Simulation summary

crystal  system  functional  remark  -1/-2 trap level above the valence band edge of 4H-SiC [eV]
a regular C-C bond with added S near the interface of SiO2 on the polar faces of 4H-SiC (model 4)  1.1 Å into the 4H-SiC from interface 1, the Si face, (0001), of 4H-SiC against SiO2  HISS  one site in one model; one charge is only metastable; the same calculation in HSE06 missed its lab check  4.04